[PBEsol] B2 RhIn, Nb-on-Rh substitution, 1/16 substitution: substitution energy = 1.7 eV
[PET-OMAD-S (machine-learned potential)] 1T-tin diselenide, Be-on-Sn substitution, 1/9 substitution (remark: doubtful: it includes the strain energy of another functional's geometry): substitution energy = 1.8 eV
[optB88-vdW] rhombohedral BaBiO3 (R-3), Re substituting for Bi (site 1 of 2), 1 in 6 (remark: doubtful: it includes the strain energy of another functional's geometry): substitution energy = -3.7 eV
[r²SCAN] In3Al3As4Sb2 (#3), Mg-on-In substitution (next to 2 As and 2 Sb), 1/6 substitution (remark: doubtful): substitution energy = 0.1 eV
[LDA] Sn3Si5C6Ge2 (#1), Sb-on-Si substitution (site 5 of 5), 1/10 substitution (remark: doubtful: it includes the strain energy of another functional's geometry): substitution energy = 1.6 eV
[HSE06] PtPd5GeSi2 (#38), Cu-on-Pd substitution (site 3 of 3), 1/20 substitution (remark: doubtful: it includes the strain energy of another functional's geometry): substitution energy = 0.8 eV
[PBEsol] francium gold bromide Fr4AuBr3 (#65), Ag-on-Au substitution, 1/4 substitution: substitution energy = 0.8 eV
[rVV10] SrGe2P2 (R-3m), C substituting for P, 1 in 14: substitution energy = 2.6 eV
[PBEsol] CoPt3 (Pm-3m), Mn substituting for Pt, 1 in 24: substitution energy = -0.4 eV
[PET-OMAD-S (machine-learned potential)] sodium silver indium telluride NaAgIn2Te4 (#82), Pb-on-Ag substitution, 1/4 substitution: substitution energy = 0.2 eV
[HSE06] niobium silicide Nb3Si2 (#127), Pt-on-Si substitution, 1/12 substitution: substitution energy = 0.0 eV
[r2SCAN+D3(BJ)] 1T-ZrTe2 (P-3m1), Y substituting for Zr, 1 in 9: substitution energy = -0.7 eV